DFT results

Crystal & System & Method & Remark & Formation energy at the electrode's Fermi level (against graphite and N2 molecules) [eV] \\
\hline
carbon on nitrogen's site in a stack of monoclinic HfO$_{2}$(010) sandwiched between TiN(001) electrodes & in the interfacial atomic layer of the electrode at interface 1, 5 Ti nearest neighbours, areal density 9.4×10¹³ cm⁻² & r2SCAN & one site in one model; not checked against measurements & 2.11 \\